Computed values

With DFT-r2SCAN, we obtain for TaWNi6 [No. 187] (-1.6% biaxial strain in the (0001) plane) a lattice constant a of 4.974 Å, a lattice constant c of 4.320 Å, a density of 12.86 g/cm³, a mean distance to the nearest neighbour of 2.466 Å, a shortest distance from Ni to its first shell of neighbours of 2.437 Å and a longest distance from Ni to its first shell of neighbours of 2.610 Å.
With PBE+U, we obtain for Ba3Mo2MnO9 [P63/mmc] a magnetic moment of 0.33 μB per atom.
Calculations on MnCoNi [No. 156] (+3% biaxial strain in the (0001) plane) with WC yield a magnetic moment of 0.40 μB per atom.
With HSE03, we obtain for a two-dimensional structure of MoSe2 (-0.5% uniaxial strain along a shortest lattice vector) an ionization energy of 5.62 eV.
Calculations on CoNiGeSi [No. 99] with DFT-PBEsol yield a mean Fermi velocity of 3.326 10⁵ m/s.
Calculations on Sn2SSe [No. 12] (on the lattice of Ge2SSe) with DFT-PBEsol (remark: doubtful) yield a density of states within about 0.2 eV of the Fermi level of 0.103 states/eV per atom.
When SnS (Pnma) is measured, the longitudinal speed of sound is 3715 m/s, or 3.715 km/s (ultrasonic pulse echo) and the transverse speed of sound is 1701 m/s (ultrasonic pulse echo). When SnS (phase not stated) is measured, the Debye temperature is 270 K (80 K). With DFT (LDA), we obtain for rock salt SnS a longitudinal speed of sound in a polycrystal of 4.581 km/s, a transverse speed of sound in a polycrystal of 2.626 km/s and an elastic Debye temperature of 304.9 K.
Calculations on Y6ScGaN8 [C2/m] with DFT (LDA) yield a calculated band gap of 0.24 eV.